DFT-r2SCAN predicts that K4Pa3SnO12 [Im-3m] has a ħω_p (intraband, unscreened) of 1.30 eV, a lowest volume plasmon energy E_p of 0.78 eV, a transparency window width above the plasmon energy of 0.81 eV, a total solar absorptance of an opaque surface of 89 %, a light transmittance τ_v of a 10 nm layer of 96 % and an absorptive part ε_2 of the interband dielectric function averaged from 800 to 2500 nm of 0.83.
DFT-r2SCAN predicts that CGaTaZr [P-6m2] has a ħω_p (intraband, unscreened) of 3.37 eV, a smallest principal value of unscreened ħω_p of 2.74 eV, a lowest volume plasmon energy E_p of 18.86 eV, a total solar absorptance of an opaque surface of 46 %, a light transmittance τ_v of a 10 nm layer of 25 % and a spectral width of the hyperbolic regime of 0.00 eV.
DFT-r2SCAN predicts that Mg2Ir3Si [Cmmm] has a ħω_p (intraband, unscreened) of 5.84 eV, a smallest principal value of unscreened ħω_p of 5.51 eV, a lowest volume plasmon energy E_p of 20.46 eV, a total solar absorptance of an opaque surface of 43 %, a light transmittance τ_v of a 10 nm layer of 30 % and a spectral width of the hyperbolic regime of 0.00 eV.
r2SCAN+rVV10 predicts that Ni2SSe2Ta [P21/m] has a ħω_p (intraband, unscreened) of 1.73 eV, a smallest principal value of unscreened ħω_p of 0.96 eV, a lowest volume plasmon energy E_p of 20.44 eV, a total solar absorptance of an opaque surface of 63 %, a light transmittance τ_v of a 10 nm layer of 36 % and a spectral width of the hyperbolic regime of 0.00 eV.